Calculated properties

compound  symmetry  functional  result
Br₄MnRbTl  P2₁/m  r2SCAN+U+rVV10  average on-site plus induced spin moment μ_s per Mn 5 Bohr magnetons
Yb3AgO6  P-1  DFT (r2SCAN)  max. atomic-sphere spin moment m_s 0.93 Bohr magnetons
Gd₇O₂₆Ti₈  P1  r2SCAN+U  average Bader charge of Gd 2.17 e; average Bader charge of Ti 2.34 e; average Bader charge of O -1.30 e
AsBr₆LiNa₂  R3  r2SCAN+rVV10  n(As 4s) per atom summed over filled states 2.0; centre of gravity of the occupied As 4s states with respect to the top of the valence band -9.18 eV; n(As 4p) per atom summed over filled states 2.4; n(Br 4p) per atom summed over filled states 5.5; centre of gravity of the occupied Br 4p states with respect to the top of the valence band -1.51 eV
FSbSrTe₂  P4/nmm  r2SCAN+rVV10  average volume of strontium atoms by Bader partitioning 18.0 Å3; average volume of antimony atoms by Bader partitioning 26.4 Å3; average volume of tellurium atoms by Bader partitioning 41.1 Å3; average volume of fluorine atoms by Bader partitioning 14.4 Å3
zirconium ditelluride  C2/m  r2SCAN+rVV10  ρλ product along the least favorable axis 139 ×10⁻¹⁶ Ω m²
YZnCl5  C2/c  hybrid DFT (HSE06)  calculated energy band gap 5.68 eV
F₆PbTh  P2/c  r2SCAN+rVV10  average Bader charge of Pb 1.65 e; average Bader charge of Th 3.04 e; average Bader charge of F -0.78 e
Bi₄GaPd₁₅  P4/mmm  DFT (r2SCAN)  n(Pd 4d) per atom summed over filled states 9.3; DOS-weighted average of E − E_F over occupied Pd 4d states -2.95 eV; n(Ga 4s) per atom summed over filled states 1.3; DOS-weighted average of E − E_F over occupied Ga 4s states -6.65 eV; n(Ga 4p) per atom summed over filled states 1.9; DOS-weighted average of E − E_F over occupied Ga 4p states -4.12 eV
GeNi₄O₈V  I-4m2  r2SCAN+U  formation energy -1.67 eV atom⁻¹
ScMnGe  P-62m  DFT (r2SCAN)  B_0 92 GPa
Cl₈Rb₂Sn₃  C2/m  r2SCAN+rVV10  mean atomic volume 32.6 Å³/atom
AsCCs₂MnO₇  P2₁/m  r2SCAN+U  net magnetic moment μ 0.00 μB per atom
NaBa2LaS4  P2/m  r2SCAN+rVV10  conduction-band effective mass 0.51 mₑ
Br₄GeYb  P2/m  r2SCAN+rVV10  average Bader charge of Yb 1.56 e; average Bader charge of Ge 0.97 e; average Bader charge of Br -0.63 e
Cs₂K₂O₆RbRe  C2/m  DFT (r2SCAN)  n(Cs 5p) per atom summed over filled states 5.9; centre of gravity of the occupied Cs 5p states with respect to the top of the valence band -7.84 eV; n(Rb 4p) per atom summed over filled states 5.9; centre of gravity of the occupied Rb 4p states with respect to the top of the valence band -10.52 eV; n(K 3p) per atom summed over filled states 6.0; centre of gravity of the occupied K 3p states with respect to the top of the valence band -12.29 eV
GeNb3S6  P6322  DFT (r2SCAN)  B_0 68 GPa
GaH₆K₃  Cmc2₁  DFT (r2SCAN)  conduction-band effective mass 0.98 mₑ
Ba2Ag3Zn4Ga  P-4m2  DFT (r2SCAN)  ε′(633 nm) -15; ε″(633 nm) 16
CuNiSn₄  P4/mmm  DFT (r2SCAN)  n(Ni 3d) per atom summed over filled states 8.9; DOS-weighted average of E − E_F over occupied Ni 3d states -2.15 eV; n(Cu 3d) per atom summed over filled states 9.7; DOS-weighted average of E − E_F over occupied Cu 3d states -3.81 eV; n(Sn 5s) per atom summed over filled states 1.5; DOS-weighted average of E − E_F over occupied Sn 5s states -7.48 eV
Ca₃Fe₂O₁₄Si₄  C2/c  hybrid DFT (HSE06)  highest Fe on-site moment magnitude within atom-centered spheres 3.93 Bohr magnetons
Co₂Si₂Zr  I4/mmm  DFT (r2SCAN)  average Bader charge of Zr 1.70 e; average Bader charge of Co -0.70 e; average Bader charge of Si -0.15 e
Na2PbHgCl6  R3  r2SCAN+rVV10  mean atomic volume 26.3 Å³/atom
InSn₄Sr  F-43m  DFT (r2SCAN)  n(Sn 5p) per atom summed over filled states 2.6; DOS-weighted average of E − E_F over occupied Sn 5p states -3.11 eV